Calculated properties

PtNb2Ti3 (Cmmm) by r²SCAN => optical dielectric constant (real part, 633 nm) -5.5, ε_2 at 633 nm 24
Pd12Y3Ca (P4/mmm) by r²SCAN => optical dielectric constant (real part, 633 nm) 11, ε_2 at 633 nm 13
Sn4Te3Se (Cmmm) by r2SCAN+rVV10 => optical dielectric constant (real part, 633 nm) -15, ε_2 at 633 nm 54
Ti2Rh2In (P4/mbm) by r²SCAN => optical dielectric constant (real part, 633 nm) 3.8, ε_2 at 633 nm 30
IrMgAs (P-62m) by r²SCAN => optical dielectric constant (real part, 633 nm) 4.8, ε_2 at 633 nm 14
Al4Y3 (Cmcm) by r²SCAN => optical dielectric constant (real part, 633 nm) -0.23, ε_2 at 633 nm 15
In5Au4Sr2 (Immm) by r²SCAN => optical dielectric constant (real part, 633 nm) -15, ε_2 at 633 nm 21
GaPd7P2 (I4/mmm) by r²SCAN => optical dielectric constant (real part, 633 nm) -8.4, ε_2 at 633 nm 23